Calculated properties

lanthanum-doped wurtzite Al0.75Sc0.25N (16.7% of cation sites), (0001) film at -2% biaxial strain, one quasi-random Al28Sc12La8N48 cell, lowest unconstrained path found for polarization reversal in 48 formula units by r2SCAN+rVV10 => average volume per cation in the transition-state structure 25.39 Å3, saddle-point c/a ratio 1.637, theoretical electronic band gap (at the transition state) 2.57 eV
polar Pca2₁ ZrO2 containing Cd on 6.25% of cation sites together with compensating O-site vacancies on 3.12% of O sites, stress-free, one quasi-random Zr30Cd2O62 cell, lowest unconstrained path found for polarization reversal in 32 formula units by r2SCAN+rVV10 => average volume per cation in the transition-state structure 33.87 Å3, theoretical electronic band gap (at the transition state) 3.55 eV
polar Pca2₁ Hf0.5Zr0.5O2 containing Al on 6.25% of cation sites together with compensating O-site vacancies on 1.56% of O sites, (001) film at +2% biaxial strain, one quasi-random Hf15Zr15Al2O63 cell, uniform polarization reversal through the tetragonal structure by r2SCAN+rVV10 (remark: the tetragonal structure is distorted) => average volume per cation in the transition-state structure 34.34 Å3, theoretical electronic band gap (at the transition state) 3.89 eV
monoclinic HfO2, space group P21/c, doped with scandium (6.25% of cation sites) and containing 1.56% compensating oxygen vacancies, clamped to the polar phase's (111) plane at -1% biaxial strain, in its own lowest orientation, one quasi-random Hf30Sc2O63 cell by r2SCAN+rVV10 (remark: the monoclinic phase is strongly distorted) => cell volume divided by the number of cation sites 34.47 Å3, mean in-plane stress (tensile positive) 0.2 GPa
planar-constrained hexagonal h-GaN with 16.7% of the cations replaced by Y, clamped to the wurtzite phase's (0001) plane at -3% biaxial strain, one quasi-random Ga40Y8N48 cell by r2SCAN+rVV10 => cell volume divided by the number of cation sites 25.38 Å3, axial ratio c/a 1.813, mean in-plane stress (tensile positive) -14.1 GPa
non-polar orthorhombic (Pbcn) HfO2 with Ti on 37.5% of the cation sites, stress-free, one quasi-random Hf20Ti12O64 cell by r2SCAN+rVV10 => cell volume divided by the number of cation sites 34.16 Å3
HfO2:Si (6.25 cat%) in the monoclinic P21/c phase, clamped to the polar phase's (001) plane at -1% biaxial strain, in its own lowest orientation, one quasi-random Hf30Si2O64 cell by r2SCAN+rVV10 (remark: the monoclinic phase is strongly distorted) => cell volume divided by the number of cation sites 33.98 Å3, mean in-plane stress (tensile positive) -1.1 GPa
polar o-ZrO2 co-doped on the cation sublattice with Gd (3.12%) and Ta (3.12%), stress-free, one quasi-random Zr30GdTaO64 cell, uniform polarization reversal with the polar and spacer layers swapping roles by r2SCAN+rVV10 (remark: the band's highest image may be no saddle; another path to the same state is lower; 4f levels left out) => average volume per cation in the transition-state structure 36.92 Å3, theoretical electronic band gap (at the transition state) 4.73 eV
HfO2 with the monoclinic P21/c structure, N incorporated on 3.12% of anion sites, O-site vacancies (1.56%) providing charge compensation, clamped to the polar phase's (111) plane at 0% biaxial strain, in its own lowest orientation, Hf32O61N2 cell by r2SCAN+rVV10 (remark: the monoclinic phase is strongly distorted) => cell volume divided by the number of cation sites 34.94 Å3, mean in-plane stress (tensile positive) 3.1 GPa
layered Sr-doped Pca2₁ HfO2, Sr on 6.25% of cation sites filling adjacent cation planes ⊥ b in turn, with compensating vacancies on 3.12% of O sites, stress-free, Hf30Sr2O62 cell, uniform polarization reversal with the polar and spacer layers swapping roles by r2SCAN+rVV10 => average volume per cation in the transition-state structure 33.79 Å3, theoretical electronic band gap (at the transition state) 3.94 eV
Hf0.5Zr0.5O2 in the tetragonal P42/nmc phase with 6.25% titanium substitution on the cation sublattice, clamped to the polar phase's (111) plane at +1% biaxial strain, in its own lowest orientation, one quasi-random Hf15Zr15Ti2O64 cell by r2SCAN+rVV10 => cell volume divided by the number of cation sites 33.35 Å3, mean in-plane stress (tensile positive) -0.4 GPa
monoclinic (P21/c) Hf0.5Zr0.5O2 with Ge on 6.25% of the cation sites, clamped to the polar phase's (111) plane at +2% biaxial strain, in its own lowest orientation, one quasi-random Hf15Zr15Ge2O64 cell by r2SCAN+rVV10 => cell volume divided by the number of cation sites 33.47 Å3, mean in-plane stress (tensile positive) -1.6 GPa
tetragonal (P42/nmc) HfO2, clamped to the polar phase's (111) plane at +1% biaxial strain, in its own lowest orientation by r2SCAN+rVV10 => cell volume divided by the number of cation sites 33.22 Å3, mean in-plane stress (tensile positive) 2.0 GPa
antipolar orthorhombic (Pbca) HfO2 with La on 3.12% of the cation sites, Al on 3.12% of the cation sites and compensating vacancies on 1.56% of the O sites, stress-free, one quasi-random Hf30LaAlO63 cell by r2SCAN+rVV10 => cell volume divided by the number of cation sites 32.90 Å3
wz-AlN:Be,Ti with 12.5% Be and 12.5% Ti as percentages of all cation sites, stress-free, one quasi-random Al36Be6Ti6N48 cell by r2SCAN+rVV10 => cell volume divided by the number of cation sites 20.51 Å3, axial ratio c/a 1.574, mean dimensionless internal parameter, u 0.3862
antipolar o-HfO2 (Pbca) with 3.12% Mg cation substitution compensated by 1.56% vacancies on the O sublattice, clamped to the polar phase's (111) plane at 0% biaxial strain, in its own lowest orientation, one quasi-random Hf31MgO63 cell by r2SCAN+rVV10 => cell volume divided by the number of cation sites 33.03 Å3, mean in-plane stress (tensile positive) 1.6 GPa
yttrium-doped wurtzite GaN (8.33% of cation sites), (0001) film at -3% biaxial strain, one quasi-random Ga44Y4N48 cell, uniform polarization reversal through the layered hexagonal structure by r2SCAN+rVV10 => average volume per cation in the transition-state structure 24.73 Å3, saddle-point c/a ratio 1.854, theoretical electronic band gap (at the transition state) 1.93 eV
monoclinic (P21/c) Hf0.5Zr0.5O2 with Lu on 6.25% of the cation sites and compensating vacancies on 1.56% of the O sites, clamped to the polar phase's (001) plane at +2% biaxial strain, in its own lowest orientation, one quasi-random Hf15Zr15Lu2O63 cell by r2SCAN+rVV10 => cell volume divided by the number of cation sites 35.06 Å3, mean in-plane stress (tensile positive) 0.1 GPa
monoclinic ZrO2, space group P21/c, doped with barium (6.25% of cation sites) and containing 3.12% compensating oxygen vacancies, clamped to the polar phase's (111) plane at 0% biaxial strain, in its own lowest orientation, one quasi-random Zr30Ba2O62 cell by r2SCAN+rVV10 (remark: the monoclinic phase is strongly distorted) => cell volume divided by the number of cation sites 33.73 Å3, mean in-plane stress (tensile positive) -6.7 GPa
O-deficient monoclinic HfO2 (P21/c) with 1.56% of O sites vacant and uncompensated, clamped to the polar phase's (111) plane at +2% biaxial strain, in its own lowest orientation, Hf32O63 cell by r2SCAN+rVV10 => cell volume divided by the number of cation sites 33.06 Å3, mean in-plane stress (tensile positive) -2.4 GPa
orthorhombic Pca2_1 Hf0.5Zr0.5O2 doped with Si on 3.12% of the cation sites, with uncompensated vacancies on 1.56% of the O sites, stress-free, one quasi-random Zr16Hf15SiO63 cell by r2SCAN+rVV10 => cell volume divided by the number of cation sites 33.51 Å3, d_polar, anion average, referenced to fluorite sites 0.267 Å
lanthanum-doped wurtzite AlN (8.33% of cation sites), (0001) film at +1% biaxial strain, one quasi-random Al44La4N48 cell, uniform polarization reversal through the layered hexagonal structure by r2SCAN+rVV10 => average volume per cation in the transition-state structure 20.74 Å3, saddle-point c/a ratio 1.446, theoretical electronic band gap (at the transition state) 2.88 eV
HfO2 in the tetragonal P42/nmc phase with 12.5% yttrium and 12.5% tantalum substitution on the cation sublattice, stress-free, one quasi-random Hf24Y4Ta4O64 cell by r2SCAN+rVV10 => cell volume divided by the number of cation sites 33.45 Å3
tetragonal (P42/nmc) Hf0.5Zr0.5O2 with Ba on 3.12% of the cation sites and compensating vacancies on 1.56% of the O sites, clamped to the polar phase's (111) plane at -2% biaxial strain, in its own lowest orientation, one quasi-random Zr16Hf15BaO63 cell by r2SCAN+rVV10 (remark: the tetragonal cell is distorted, and is tetragonal only on average) => cell volume divided by the number of cation sites 33.79 Å3, mean in-plane stress (tensile positive) -2.3 GPa